With DFT-LDA, we obtain for RbCsTl2BrCl3 (space group Pm) a calculated electronic band gap of 3.02 eV.

Calculations on cubic Au4 Mg3 Sn1 (space group No. 229) with OFR2 yield a calculated electronic band gap of 0.00 eV.

Calculations on NaLi2N9 (space group C2/m) with GGA-PBEsol yield a calculated electronic band gap of 3.75 eV.

Calculations on monoclinic ordered AlCuSTe$_{0.5}$Se$_{0.5}$ (space group No. 8) with GGA-PBEsol yield a calculated electronic band gap of 0.15 eV.

With GGA-PBEsol, we obtain for orthorhombic Mo6 Ta1 Ti1 (space group No. 38) a calculated electronic band gap of 0.00 eV.

With DD-RSH-CAM, we obtain for tetragonal As1 Na2 Se4 Tl1 (space group No. 121) a calculated electronic band gap of 2.70 eV.

With HSE06 hybrid DFT, we obtain for rhombohedral C5 Pb1 Si4 (space group No. 160) a calculated electronic band gap of 0.66 eV.

Calculations on Ca3MgPSbI2 (space group Pm) (on the lattice of Ca3MgPAsI2) with TM yield a calculated electronic band gap of 0.58 eV.